Calculated properties

compound  symmetry  method  spin contribution to the magnetization [T]
F₉O₃V₄  P1  r²SCAN with spin–orbit coupling  0.29
Li₂O₁₂P₃Ti₂  Pbcn  r²SCAN with spin–orbit coupling  0.05
EuN₄Si₂Sr  I4̄  r²SCAN with spin–orbit coupling  0.78
Ac₂MgO₆Ru  Fm3̄m  r²SCAN with spin–orbit coupling  0.18
GeIrMnMo  F4̄3m  r²SCAN with spin–orbit coupling  0.43
B₂CoFe₂  Immm  r²SCAN with spin–orbit coupling  1.47
Al₂EuS₂Se₂  Cccm  r²SCAN with spin–orbit coupling  0.48
FeIrZr₂  Fm3̄m  r²SCAN with spin–orbit coupling  0.18